DFT results

| crystal | space group | system | functional | remark | result |
|---|---|---|---|---|---|
| cubic Y₂ZnSe₄ | #227 | - | HSE06 | - | theoretical direct band gap 1.06 eV; theoretical band gap with SOC 0.91 eV |
| monoclinic PbMgI₄ | #10 | - | HSE06+D3 | - | theoretical bandgap 3.2 eV |
| monoclinic Sr₂₃CuNb₄O₃₂ | #8 | - | r²SCAN | - | elastic shear modulus 51 GPa; E 129 GPa |
| hexagonal GaTi₃N₂ | #194 | - | r²SCAN | - | fully quasi-harmonic mean linear thermal expansivity at T = 300 K computed with r2SCAN 8.3 ×10⁻⁶ K⁻¹; absolute ratio of negative- to positive-Grüneisen mode contributions to thermal expansion at 300 K, calculated with r²SCAN 0.00 % |
| Mg2SeS | P-4m2 | - | DD-RSH-CAM with spin-orbit coupling | - | theoretical DD-RSH-CAM minimum direct gap minus fundamental gap 0.00 eV |
| Sm4NiCd | F-43m | - | r²SCAN | - | density 7.96 g cm⁻³; D(EF) 0.74 per eV per atom |
| rhombohedral Ba₂Ir₃O₈ | #166 | - | r²SCAN | - | density 8.19 g cm⁻³; energy above the lowest-energy combination of other phases 78 meV per atom; cohesive energy (E_coh) 5.25 eV atom⁻¹; D(EF) 0.48 per eV per atom |
| (100)-oriented monoclinic InIr₂O₆ surface | #11 | - | r²SCAN | - | cation-site NH₃ adsorption energy -1.28 eV |
| (111)-oriented monoclinic LiErW₂O₈ surface | #13 | - | r²SCAN | - | surface energy 0.6 J/m2 |
| triclinic Ag₇Cd₄ZnSi₄S₁₆ | #1 | - | r2SCANh | - | net magnetic moment μ 0.0 μB/atom |
| monoclinic GaAl₂Sb₃ | #9 | - | r²SCAN | - | ion-clamped dielectric constant (r²SCAN) 11.46 |
| Al2GeO5 | Pnnm | interstitial Co | r²SCAN | with one Ge atom pushed out of its site, with the framework broken | binding energy of an extra cobalt atom to the host lattice -3.07 eV |
| orthorhombic KCaI₃ | #63 | - | r²SCAN | - | theoretical bandgap 4.1 eV |
| monoclinic Li₁₆NiFe₈B₇O₃₂ | #5 | - | HSE06 | - | E_f -2.1 eV atom⁻¹ |
| trigonal CaZn₇O₈ | #156 | - | r2SCAN+rVV10 | - | E_f -1.8 eV atom⁻¹ |
| orthorhombic Ti₃Co₅ | #65 | - | r²SCAN | - | site magnetic moment (max.) 1.93 μ_B; μ0M 0.59 T; spin polarization ratio at the Fermi energy (absolute value) 54 %; ferromagnetic stabilization energy relative to the lowest competing magnetic order 38 meV per magnetic atom |